Computed values

CSi<sub>3</sub> (C2/m) | PET-MAD-S 1.6 (machine-learned potential) | volume: 14.6 A^3/atom
Al<sub>2</sub>GaN<sub>3</sub> (P-3m1), +2.4% biaxial strain in the (0001) plane, other dimensions held | PBE | average nearest-neighbor distance: 2.098 angstrom | minimum first-shell distance around N: 2.079 angstrom | distance from nitrogen to the furthest atom in its first coordination sphere: 2.144 angstrom